{"compound": "monoclinic Ca3AlN3", "space_group": "#14", "method": "r²SCAN", "rms vibrational amplitude of Ca in the a direction at 298 K [angstrom]": 0.085, "rms displacement u_rms of Ca along [010] at T = 298 K [angstrom]": 0.087, "Ca c-axis RMS displacement at 298 K [angstrom]": 0.088, "rms vibrational amplitude of Al in the a direction at 298 K [angstrom]": 0.067, "rms displacement u_rms of Al along [010] at T = 298 K [angstrom]": 0.066, "Al c-axis RMS displacement at 298 K [angstrom]": 0.064}
{"compound": "orthorhombic YAl2N3", "space_group": "#36", "method": "r²SCAN", "rms vibrational amplitude of N in the a direction at 298 K [angstrom]": 0.070, "rms displacement u_rms of N along [010] at T = 298 K [angstrom]": 0.071, "N c-axis RMS displacement at 298 K [angstrom]": 0.069}
{"compound": "orthorhombic LiH2PO4", "space_group": "#33", "method": "r²SCAN", "rms vibrational amplitude of P in the a direction at 298 K [angstrom]": 0.104, "rms displacement u_rms of P along [010] at T = 298 K [angstrom]": 0.096, "P c-axis RMS displacement at 298 K [angstrom]": 0.095, "rms vibrational amplitude of O in the a direction at 298 K [angstrom]": 0.131, "rms displacement u_rms of O along [010] at T = 298 K [angstrom]": 0.118, "O c-axis RMS displacement at 298 K [angstrom]": 0.121}
{"compound": "orthorhombic SrPd3O6", "space_group": "#65", "method": "r²SCAN", "rms vibrational amplitude of Sr in the a direction at 298 K [angstrom]": 0.089, "rms displacement u_rms of Sr along [010] at T = 298 K [angstrom]": 0.072, "Sr c-axis RMS displacement at 298 K [angstrom]": 0.072, "rms vibrational amplitude of Pd in the a direction at 298 K [angstrom]": 0.053, "rms displacement u_rms of Pd along [010] at T = 298 K [angstrom]": 0.055, "Pd c-axis RMS displacement at 298 K [angstrom]": 0.062}
{"compound": "rhombohedral SrSiF", "space_group": "#166", "method": "r²SCAN", "Sr c-axis RMS displacement at 298 K [angstrom]": 0.084, "u_rms of Sr perpendicular to c at 298 K [angstrom]": 0.089, "Si c-axis RMS displacement at 298 K [angstrom]": 0.080, "u_rms of Si perpendicular to c at 298 K [angstrom]": 0.084, "F c-axis RMS displacement at 298 K [angstrom]": 0.100, "u_rms of F perpendicular to c at 298 K [angstrom]": 0.105}
{"compound": "orthorhombic CsCdAuS2", "space_group": "#67", "method": "r²SCAN+rVV10", "rms vibrational amplitude of Cs in the a direction at 298 K [angstrom]": 0.198, "rms displacement u_rms of Cs along [010] at T = 298 K [angstrom]": 0.154, "Cs c-axis RMS displacement at 298 K [angstrom]": 0.151, "rms vibrational amplitude of Cd in the a direction at 298 K [angstrom]": 0.127, "rms displacement u_rms of Cd along [010] at T = 298 K [angstrom]": 0.143, "Cd c-axis RMS displacement at 298 K [angstrom]": 0.181}
{"compound": "orthorhombic TiCuSi", "space_group": "#62", "method": "r²SCAN", "rms vibrational amplitude of Si in the a direction at 298 K [angstrom]": 0.070, "rms displacement u_rms of Si along [010] at T = 298 K [angstrom]": 0.065, "Si c-axis RMS displacement at 298 K [angstrom]": 0.073}
{"compound": "orthorhombic BaSrSi", "space_group": "#62", "method": "r²SCAN", "rms vibrational amplitude of Si in the a direction at 298 K [angstrom]": 0.143, "rms displacement u_rms of Si along [010] at T = 298 K [angstrom]": 0.133, "Si c-axis RMS displacement at 298 K [angstrom]": 0.126}